At the G₀W₀@r2SCAN level, Sr4ZnO5 (I4, No. 79) shows a theoretical minimum direct gap minus fundamental gap from G0W0, excluding exciton binding of 0.05 eV.

According to LDA, a (22-43)-oriented surface of C40 NbSi2 (P6_222, No. 180) has a surface energy σ of 2.4 J/m².

At the r2SCAN level, AgHgSe (C2/m, No. 12) shows an enthalpy of formation of -0.2 eV atom⁻¹.

At the r2SCAN level, Ti2CuGa (P4/mmm) shows a bulk modulus B_0 of 130 GPa.

At the r2SCAN level, the (120) surface of HgZn3Se4 (Pmn21) shows a surface energy σ of 0.3 J/m².

In experiments on the (100) surface of Si (Fd-3m), the surface energy is 1.36 J/m² (diamond, single crystal, (100) face). According to r2SCAN+rVV10, a (100)-oriented surface of diamond cubic Si has a surface energy σ of 1.6 J/m².

According to r2SCAN, Ge2Sb2S5 (P-3m1, No. 164) has an enthalpy of formation of -0.2 eV atom⁻¹.

According to r2SCAN, Na2Ti4O9 (C2/m, No. 12) has an ε_∞ of 4.19, a min. optical phonon freq. (Γ point) of -21 1/cm and a frequency of the highest optical mode at the Γ point (LO–TO splitting included) of 976 1/cm.